Compound & Space group & Case & Theory & Remark & Energy of formation [eV/atom] & lab value \\
\hline
zirconium silicate & P2 & - & DFT-LDA & doubtful: it includes the strain energy of another functional's geometry & -3.22 & ZrSiO4 (zircon, I41/amd): formation enthalpy -2035.5 kJ/mol (298 K, drop solution calorimetry) \\
Co$_3$Re$_2$B$_3$C$_2$ & Imm2 & - & DFT (PBE) & - & 0.07 & - \\
TbFeNi2Sn2 & Amm2 & - & DFT (PBE) & - & -0.32 & - \\
ordered HgS$_{0.75}$Te$_{0.25}$ & I$\bar{4}$2m & atomic ordering with I$\bar{4}$2m symmetry & DFT-LDA & - & -0.23 & - \\